Formula  Space group  System  Method  Remark  Result
AlN (aluminum nitride)  -  hafnium atom occupying an aluminum lattice site, charge -1, spin 1, about Cs symmetry, nucleus: Al with 4 N at 1.84 to 1.91 Å, 5.25 Å from the atom with the most spin  PBEsol on HSE06 geometries  the ground state is unsure  ²⁷Al CQ -2.65 MHz; Voronoi spin population of the atom 0.020 electrons
sinoite (disilicon dinitride oxide)  -  aluminum atom occupying a silicon lattice site adjacent to a boron atom occupying a silicon lattice site, charge 0, spin 1, about C1 symmetry, nucleus: Al with 1 O at 1.70 Å and 3 N at 1.81 to 1.93 Å, part of the defect, 1.93 Å from the atom with the most spin  HSE06 hybrid DFT  -  ²⁷Al CQ 10.1 MHz; asymmetry parameter η 0.04; Voronoi spin population of the atom -0.001 electrons; site-projected net spin of s character (PAW sphere) -0.003 electrons; local p-channel spin population (PAW-sphere projection) -0.006 electrons; Nd↑ − Nd↓ in the atom's PAW sphere 0.002 electrons
α-alumina  R-3c, no. 167  chlorine atom occupying an oxygen lattice site adjacent to an yttrium atom occupying an aluminum lattice site, charge +2, spin 1/2, about C1 symmetry, nucleus: Al with 6 O at 1.84 to 1.96 Å, 1.93 Å from the atom with the most spin  r2SCAN on HSE06 geometries  -  ²⁷Al CQ 2.78 MHz; Voronoi spin population of the atom -0.003 electrons
4H-SiC  P63mc  Al on Si's site next to Al on Si's site, 4H polytype, charge -1, spin 1/2, on the hexagonal site of Si and the hexagonal site of Si, about Cs symmetry, nucleus: Al with 4 C at 1.96 to 2.01 Å, part of the defect, 2.0 Å from the atom with the most spin, mean of 2 alike  r2SCAN on HSE06 geometries  -  ²⁷Al CQ 7.05 MHz; Voronoi spin population of the atom 0.026 electrons
MgO (magnesium oxide)  -  aluminum atom occupying a magnesium lattice site adjacent to a titanium atom occupying a magnesium lattice site, charge +1, spin 1, about C2v symmetry, nucleus: Al with 6 O at 1.95 to 1.97 Å, part of the defect, 3.0 Å from the atom with the most spin  PBEsol on HSE06 geometries  -  ²⁷Al CQ 0.80 MHz; Voronoi spin population of the atom 0.009 electrons
cubic Y2O3  Ia-3  Al on Y's site next to N on O's site, charge +2, spin 1/2, on the Y site with 6 O at a mean 2.28 Å, about C1 symmetry, nucleus: Al with 3 O at 1.78 to 1.81 Å and 1 N at 1.92 Å, part of the defect, 1.92 Å from the atom with the most spin  DD-PBE0 on HSE06 geometries  the sign means little, as η is near 1  ²⁷Al CQ -6.14 MHz